Calculated properties

At the HSE12s level, a (100)-oriented surface of FeIr2 in C2/m (t_film = 4.7 Å) (remark: not the ground state) shows a near-Fermi-level density of states (DOS, window half-width ≈ 0.2 eV) of 0.532 states/eV per atom, a spin polarization ratio near the Fermi energy of -1.88 % and a maximum local spin moment of 3.738 Bohr magnetons.
At the DFT-PBEsol level, a (101)-oriented surface of Ti4NiGe3 in I4/mcm (t_film = 11.0 Å) shows a near-Fermi-level density of states (DOS, window half-width ≈ 0.2 eV) of 1.055 states/eV per atom and a maximum local spin moment of 0.000 Bohr magnetons.
At the DFT-r2SCAN level, a (010)-oriented surface of Ba2AgCu in P2_1/m (t_film = 6.9 Å) shows a near-Fermi-level density of states (DOS, window half-width ≈ 0.2 eV) of 0.791 states/eV per atom.
At the DFT-PBEsol level, a thin (110)-oriented layer of W2PtPd3 (film thickness ~9 Å, plane indexed on the ordered lattice, Ag replacing the outermost Pd atoms) shows a near-Fermi-level density of states (DOS, window half-width ≈ 0.2 eV) of 0.600 states/eV per atom.
According to BLYP, MgPd2Ga in Fm-3m has a near-Fermi-level density of states (DOS, window half-width ≈ 0.2 eV) of 0.379 states/eV per atom and an average electron speed at the Fermi level of 9.037 10⁵ m/s.
At the r²SCAN+D3(BJ) level, an isolated sheet of Nb3Se2 in I4/mmm (thickness 1 layer) shows a near-Fermi-level density of states (DOS, window half-width ≈ 0.2 eV) of 0.342 states/eV per atom.
According to DFT-PBEsol, NbNi3 in Pmmn has a near-Fermi-level density of states (DOS, window half-width ≈ 0.2 eV) of 0.654 states/eV per atom.
At the DFT-PBEsol level, a (001)-oriented surface of VSn in I4/mmm (t_film = 14.8 Å) shows a near-Fermi-level density of states (DOS, window half-width ≈ 0.2 eV) of 0.624 states/eV per atom.
At the DFT-r2SCAN level, the (100) surface of CaIrGa3 in I4mm (8.4 Å film) shows a near-Fermi-level density of states (DOS, window half-width ≈ 0.2 eV) of 0.514 states/eV per atom.
According to DFT-r2SCAN, a (010) film of NbW (about 11 Å thick ({100} on the underlying cubic axes), with Re for the outermost W) has a near-Fermi-level density of states (DOS, window half-width ≈ 0.2 eV) of 0.836 states/eV per atom.
At the DFT-PBEsol level, a (101)-oriented surface of La2NiGa10 in I4/mmm (t_film = 12.7 Å) shows a near-Fermi-level density of states (DOS, window half-width ≈ 0.2 eV) of 0.315 states/eV per atom.
According to DFT-r2SCAN, the (010) surface of HfTa2C2 in Immm (6.5 Å film) has a near-Fermi-level density of states (DOS, window half-width ≈ 0.2 eV) of 0.386 states/eV per atom.
At the r²SCAN+SOC level, Hf5Zr2N2 in C2/m shows a near-Fermi-level density of states (DOS, window half-width ≈ 0.2 eV) of 0.835 states/eV per atom.
According to DFT-HSE06, MnFeCoPd in P4mm has a near-Fermi-level density of states (DOS, window half-width ≈ 0.2 eV) of 0.363 states/eV per atom, a spin polarization ratio near the Fermi energy of -50.29 % and a maximum local spin moment of 3.854 Bohr magnetons.
According to DFT-PBEsol, a thin (100)-oriented layer of Pt2Pd2Sn (~9 Å thick ({100} of the parent tetragonal lattice)) has a near-Fermi-level density of states (DOS, window half-width ≈ 0.2 eV) of 0.722 states/eV per atom.
According to DFT-HSE06, a thin (110)-oriented layer of HgTl (roughly 11 Å in thickness, outermost Hg sites occupied by Mg) (remark: doubtful) has a near-Fermi-level density of states (DOS, window half-width ≈ 0.2 eV) of 0.411 states/eV per atom.
At the WC level, a (010)-oriented surface of TiMo3 in Cmmm (t_film = 4.5 Å) (remark: doubtful) shows a near-Fermi-level density of states (DOS, window half-width ≈ 0.2 eV) of 1.317 states/eV per atom.
At the HISS level, a (101)-oriented surface of IrAuSn4 in P4/mmm (t_film = 11.3 Å) shows a near-Fermi-level density of states (DOS, window half-width ≈ 0.2 eV) of 0.317 states/eV per atom.
At the r²SCAN+SOC level, a (0001)-oriented surface of Cs2TaBr6 in P-3m1 (t_film = 12.5 Å) shows a near-Fermi-level density of states (DOS, window half-width ≈ 0.2 eV) of 0.994 states/eV per atom.
According to DFT-r2SCAN, a (110)-oriented surface of Ti3VCo4 in P4/mmm (t_film = 6.2 Å) (remark: doubtful) has a near-Fermi-level density of states (DOS, window half-width ≈ 0.2 eV) of 0.715 states/eV per atom, a spin polarization ratio near the Fermi energy of 4.56 % and a maximum local spin moment of 1.819 Bohr magnetons.
According to DFT-HSE06, a (010)-oriented surface of Sc4CN in C2/m (t_film = 8.1 Å) has a near-Fermi-level density of states (DOS, window half-width ≈ 0.2 eV) of 0.629 states/eV per atom.
At the rVV10 level, AgSb2Te4 in R-3m shows a near-Fermi-level density of states (DOS, window half-width ≈ 0.2 eV) of 0.606 states/eV per atom, an arithmetic mean of the Voigt and Reuss shear moduli of 13.31 GPa, a VRH-averaged elastic modulus E of 36.18 GPa, an elastic tensor component C11 of 64.24 GPa, an elastic tensor component C12 of 35.14 GPa and an elastic tensor component C13 of 34.18 GPa.
According to DFT-r2SCAN, the (11-20) surface of CaYPt4Sn2 in P-6m2 (6.8 Å film) (remark: doubtful) has a near-Fermi-level density of states (DOS, window half-width ≈ 0.2 eV) of 0.492 states/eV per atom.
According to DFT-r2SCAN, the (100) surface of Hf2IrSi2 in P4/mbm (6.2 Å film) has a near-Fermi-level density of states (DOS, window half-width ≈ 0.2 eV) of 0.607 states/eV per atom.